At the r²SCAN+rVV10 level, the reaction SiMe3(NMe2) → SiMe3* + NMe2* (SiMe3(NMe2) = (dimethylamino)trimethylsilane) on pristine TiN(100) (lateral cell area: 1.16 nm²) shows an atoms-in-molecules (AIM) charge of the reacting Ti atom at the transition state of 1.91 e and an atoms-in-molecules (AIM) charge of the reacting Si atom at the transition state of 2.89 e.